gaseous WO2H2, name: dihydridodioxotungsten / binary-encounter-Bethe (BEB) theory on G0W0 levels//ωB97X-D3(BJ) (remark: not checked against measurements) / electron-impact TICS at 15 eV: 0.634 Å² / electron-impact TICS at 20 eV: 2.60 Å² / electron-impact TICS at 30 eV: 5.23 Å² / electron-impact TICS at 50 eV: 7.49 Å² / electron-impact TICS at 70 eV: 8.18 Å² / electron-impact TICS at 100 eV: 8.23 Å²
gaseous NbF5(NCMe), name: (acetonitrile)pentafluoroniobium / binary-encounter-Bethe (BEB) theory on G0W0 levels//ωB97X-D3(BJ) (remark: not checked against measurements) / electron-impact TICS at 15 eV: 0.230 Å² / electron-impact TICS at 20 eV: 2.82 Å² / electron-impact TICS at 30 eV: 7.80 Å² / electron-impact TICS at 50 eV: 13.0 Å² / electron-impact TICS at 70 eV: 15.0 Å² / electron-impact TICS at 100 eV: 15.9 Å²
gaseous AuF2, name: gold difluoride / binary-encounter-Bethe (BEB) theory on G0W0 levels//ωB97X-D3(BJ) (remark: not checked against measurements) / electron-impact TICS at 15 eV: 0.363 Å² / electron-impact TICS at 20 eV: 1.91 Å² / electron-impact TICS at 30 eV: 4.41 Å² / electron-impact TICS at 50 eV: 6.81 Å² / electron-impact TICS at 70 eV: 7.68 Å² / electron-impact TICS at 100 eV: 8.01 Å²
gaseous ReO3(OH), name: hydroxotrioxorhenium / binary-encounter-Bethe (BEB) theory on G0W0 levels//ωB97X-D3(BJ) (remark: not checked against measurements) / electron-impact TICS at 15 eV: 0.619 Å² / electron-impact TICS at 20 eV: 2.65 Å² / electron-impact TICS at 30 eV: 5.91 Å² / electron-impact TICS at 50 eV: 9.16 Å² / electron-impact TICS at 70 eV: 10.3 Å² / electron-impact TICS at 100 eV: 10.6 Å²
gaseous InF3, name: indium trifluoride / binary-encounter-Bethe (BEB) theory on G0W0 levels//ωB97X-D3(BJ) (remark: not checked against measurements) / electron-impact TICS at 15 eV: 0.0686 Å² / electron-impact TICS at 20 eV: 1.26 Å² / electron-impact TICS at 30 eV: 3.31 Å² / electron-impact TICS at 50 eV: 5.81 Å² / electron-impact TICS at 70 eV: 6.91 Å² / electron-impact TICS at 100 eV: 7.45 Å²
gaseous i-C3F7CN, name: heptafluoroisobutyronitrile / binary-encounter-Bethe (BEB) theory on G0W0 levels//ωB97X-D3(BJ) (remark: not checked against measurements) / electron-impact TICS at 15 eV: 0.116 Å² / electron-impact TICS at 20 eV: 1.64 Å² / electron-impact TICS at 30 eV: 5.96 Å² / electron-impact TICS at 50 eV: 11.2 Å² / electron-impact TICS at 70 eV: 13.6 Å² / electron-impact TICS at 100 eV: 14.7 Å²
gaseous LuF3, name: lutetium trifluoride / binary-encounter-Bethe (BEB) theory on G0W0 levels//ωB97X-D3(BJ) (remark: not checked against measurements) / electron-impact TICS at 15 eV: 0.147 Å² / electron-impact TICS at 20 eV: 1.42 Å² / electron-impact TICS at 30 eV: 3.47 Å² / electron-impact TICS at 50 eV: 5.78 Å² / electron-impact TICS at 70 eV: 6.88 Å² / electron-impact TICS at 100 eV: 7.51 Å²
gaseous MoO2HCl, name: chlorohydridodioxomolybdenum / binary-encounter-Bethe (BEB) theory on Hartree-Fock orbitals with an ωB97M-V threshold (remark: not checked against measurements) / electron-impact TICS at 15 eV: 0.428 Å² / electron-impact TICS at 20 eV: 2.33 Å²